* gas-phase ion-pair formation e⁻ + SeH(OiPr) → Se(OiPr)⁺ + H⁻ + e⁻: r²SCAN-D4//ωB97X-D3(BJ) (remark: not checked against measurements) minimum energy thermochemically required for the reaction at 0 K 10.43 eV